NaAuC₂N₂ (space group R-3, #148)
functional: DFT (r2SCAN)
heat of formation: -0.2 eV/atom

Mg₃S₂Se (space group P3m1, #156)
functional: PET-MAD-S 1.6+D3(BJ) (machine-learned potential)
heat of formation: -1.6 eV/atom

WMoS2Se2 (space group P-6m2), -1.5% biaxial strain in the (0001) plane
functional: GFN1-xTB (tight binding)
remark: doubtful: it relaxed to a cell whose proportions differ from the given one's by over 8%
energy difference ΔE with respect to the unstrained lattice: 5.137 meV per atom
average in-plane stress (tensile positive): -3.081 GPa

GeSi₆C (space group Pm, #6)
functional: PW91
remark: doubtful: it includes the strain energy of another functional's geometry
heat of formation: 0.2 eV/atom

AuCuSn₂ (space group P-6m2, #187)
functional: DFT-PBEsol
DOS within ~0.2 eV of EF: 0.337 states/eV per atom

NaSr₂SiI (space group P4mm, #99), uniaxial strain ∥ [001]: +2%, transverse dimensions constant
functional: DFT-PBEsol
calculated energy band gap: 0.0 eV

WMo₂GeSi₅ (space group Cm, #8)
functional: DFT (r2SCAN)
heat of formation: -0.3 eV/atom

Sn2Si3Ge5 (space group Imm2), -1% biaxial strain in the (001) plane
functional: GFN1-xTB (tight binding)
average volume per atom: 25 Å3/atom

MgZn₂O₃ (space group Cmc2₁, #36), Cmc21-type order, 56% pairs of dissimilar atoms
functional: DFT-PBE
mass density: 4.562 g cm⁻³
average distance from each atom to its closest neighbor: 1.992 Å
lattice parameter along the a axis: 3.300 Å
b-axis lattice constant: 17.05 Å
lattice parameter c: 5.255 Å

ordered MnTe₀.₇₅Se₀.₂₅ (space group R-3m, #166), uniaxial strain ∥ [0001]: +0.75%
functional: MACE-MPA-0 (machine-learned potential)
average volume per atom: 23 Å3/atom

Sr₂TiPbO₆ (space group Amm2, #38)
functional: MACE-MPA-0 (machine-learned potential)
softest optical mode frequency at q = 0 (negative if unstable): 55.82 cm⁻¹

hexagonal close-packed Os, +2% (11-20) biaxial strain
functional: SevenNet-l3i5 (machine-learned potential)
remark: without LO-TO splitting
top zone-centre optical mode: 177 cm⁻¹

Zn6SeTe5 (space group P3m1), -2% uniaxial strain along [1-100]
functional: Stillinger-Weber (force field)
energy difference ΔE with respect to the unstrained lattice: 2.273 meV per atom
applied uniaxial stress (σ > 0 for tension): -1.367 GPa

TiVC₂ (space group R-3m, #166)
functional: MACE-MPA-0 (machine-learned potential)
average volume per atom: 9 Å3/atom

WMo2VTe8 (space group Pm), +2.4% biaxial strain in the (001) plane
functional: PBE+D3(BJ)
lattice parameter along the a axis: 6.469 Å
b-axis lattice constant: 3.553 Å
lattice parameter c: 12.88 Å
mass density: 8.141 g cm⁻³
average distance from each atom to its closest neighbor: 2.722 Å
shortest Te–X distance (X in the first shell): 2.659 Å

Ge₅Si₂C (space group P3m1, #156), +0.5% (0001) biaxial strain
functional: DFT (LDA)
calculated energy band gap: 0.0 eV